Simulation summary

compound, case, theory, remark, result
fully passivated Si(100)-2×1 with one OH on each dimer atom along one side of the row and one H on each along the other, "band of the wag of CH2 bonded to C and N (mixed with the umbrella of CH3 bonded to C; 3 modes per cell) at the reacting site after the step O-H* + Hf(NEtMe)4 → O-Hf(NEtMe)3* + HNEtMe, in-plane cell area of 1.2 nm²", DFT (PBEsol), "not checked against measurements; the product may have lower forms; rough, from few k-points", "I_IR per cell (in-plane, x + y) 5.6 km/mol"
amorphous SiO₂ with 4.1 OH/nm², "band of the bend of OH bonded to Si (the 2nd highest in wavenumber of 3 such; one mode per cell) at the reacting site after the step O-H* + SiMe2(NMe2)2 → O-SiMe(NMe2)2* + CH4, in-plane cell area of 1.5 nm²", rev-vdW-DF2, "not checked against measurements; one small patch, and a learned potential made the glass; the product may have lower forms", IR intensity per cell with the field normal to the surface 8.4 km/mol